Calculated properties

| compound | functional | remark | terrace hopping barrier, upper terrace [eV] | migration barrier along the step bottom, by hopping [eV] | E_hop for descent over the step (from the upper edge) [eV] | ESB for a descending hop (descent transition state relative to terrace transition state) [eV] | exchange barrier for interlayer transport down the step, measured from the upper-edge site [eV] | Ehrlich–Schwöbel barrier via atomic exchange (saddle-point energy at the step minus that on the terrace) [eV] |
|---|---|---|---|---|---|---|---|---|
| homoepitaxial Cu adatom at a close-packed step of Cu(100), Ta solute atoms sitting in every other site of the step edge | r2SCAN+rVV10 | this method missed its lab check on barriers; the slab's magnetism may be an artefact; the added element's arrangement is assumed | 0.675 | 0.296 | 0.656 | -0.236 | 0.144 | -0.748 |
| Mo monomer at a step with a close-packed edge row on Mo(110) | PBEsol | the same calculation in r2SCAN+rVV10 missed its lab check on barriers | 0.644 | 0.649 | 1.599 | 1.348 | 0.651 | 0.400 |
| a single Mo adatom at a B step (with a triangular microfacet) of Pt(111) | PBEsol | the same calculation in r2SCAN+rVV10 missed its lab check on barriers; the adatom is metastable, as it's lower once it enters or rearranges the surface | 0.354 | 0.702 | 0.979 | 0.657 | 0.240 | -0.082 |
| lone rhodium adatom at an A step on Rh(111) whose edge has antimony in every second site | RPBE | the same calculation in r2SCAN+rVV10 missed its lab check on barriers; the adatom is metastable, as it's lower once it enters or rearranges the surface; the added element's arrangement is assumed | 0.138 | 0.576 | 0.761 | 0.672 | 0.006 | -0.082 |
| lone aluminum adatom at an A step on Al(111) whose edge has silicon in every second site | r2SCAN+rVV10 | this method missed its lab check on barriers; the adatom is metastable, as it's lower once it enters or rearranges the surface; the added element's arrangement is assumed | 0.051 | 0.515 | 0.361 | 0.132 | 0.002 | -0.227 |
| a single Ir adatom at a B step (with a triangular microfacet), with Si in every second site of its edge, of Ir(111) | RPBE | the same calculation in r2SCAN+rVV10 missed its lab check on barriers; the adatom is metastable, as it's lower once it enters or rearranges the surface; the added element's arrangement is assumed | 0.387 | 1.275 | 0.563 | -0.674 | 0.425 | -0.813 |
| homoepitaxial Ru adatom at the A step of Ru(0001) (square microfacet, Ti in every third edge site) | r2SCAN+rVV10 | this method missed its lab check on barriers; the adatom is metastable, as it's lower once it enters or rearranges the surface; the slab's magnetism may be an artefact; the added element's arrangement is assumed | 0.553 | 1.217 | 0.981 | 0.500 | 0.288 | -0.193 |
| one adsorbed Re atom at an A-type step (square, {100}-like step face) on Re(0001) | r2SCAN+rVV10 | this method missed its lab check on barriers | 0.630 | 1.077 | 1.439 | 0.764 | 0.774 | 0.099 |
| single Ir adatom at a type-A step edge (square microfacet) of Co(0001) | RPBE | the same calculation in r2SCAN+rVV10 missed its lab check on barriers | 0.124 | 0.564 | 0.979 | 0.798 | 0.142 | -0.038 |
| single Mo adatom at a close-packed step on vicinal W(110) | PBEsol | the same calculation in r2SCAN+rVV10 missed its lab check on barriers | 0.862 | 0.775 | 1.983 | 1.570 | 1.255 | 0.843 |